First-principles data

DFT-r2SCAN predicts that the (010) surface of AgInS2 [Pna21] (ending in AgInS2 over AgInS2, from the bulk band edges) has an electron affinity χ of 5.00 eV.
DFT-r2SCAN predicts that a (111)-oriented surface of BiNbO4 [C2/c, No. 15] (terminated by O over O and BiO2, from the bulk band edges) has an electron affinity χ of 4.94 eV.
r2SCAN+rVV10 gives a (001)-oriented surface of ordered GeSe0.25S0.75 [P-1, No. 2] (terminated by 2 Ge over 2 S, from the bulk band edges) an electron affinity χ of 3.69 eV.
DFT-HSE06 predicts that a (001)-oriented surface of Mn3Fe4V6O24 [P-1, No. 2] (terminated by half a layer of O over Fe, from the bulk band edges) has an electron affinity χ of 4.71 eV.